We ran r²SCAN on γ-AlH3 and found that its elastic constant (C11) is 97.2 GPa, its elastic constant (C12) is 37.3 GPa, its elastic constant (C13) is 9.1 GPa, its elastic constant (C22) is 87.8 GPa, its elastic constant (C23) is 9.8 GPa and its elastic constant (C33) is 126 GPa.
We ran r²SCAN on the Hf-Zr compound HfZr2 (space group Cmcm) and found that its elastic constant (C44) is 40.7 GPa, its elastic constant (C55) is 42.6 GPa and its elastic constant (C66) is 47.4 GPa.